MoCl6 (P-31m) (at 2 GPa) was studied in HSE06+D3, where its calculated band gap equals 1.75 eV. Co6In2CN (Fm-3m, no. 225) was studied in MACE-MPA-0 (machine-learned potential), where its compression modulus equals 191 GPa.